Simulation summary

We ran DFT (PBE) on Na6TaNbO16 (space group C2) (remark: doubtful) and found that its hole conductivity effective mass (directional harmonic mean) is 5.834 mₑ.

We ran DFT (PBE) on orthorhombic ordered AlSe0.5S0.5 (space group Pmn2_1) and found that its hole conductivity effective mass (directional harmonic mean) is 0.871 mₑ.

We ran PBE+D3(BJ) on trigonal MgB2I8 (space group P-3m1) (remark: doubtful) and found that its hole conductivity effective mass (directional harmonic mean) is 1.271 mₑ.

When orthorhombic ordered Sn0.5Ge0.5Se (space group Pmc2_1) (+0.75% biaxial strain in the (001) plane) is calculated with rev-vdW-DF2, the hole conductivity effective mass (directional harmonic mean) is 0.383 mₑ, the energy relative to the unstrained structure is 0.661 meV per atom and the mean in-plane normal stress in the tension-positive convention is 0.609 GPa.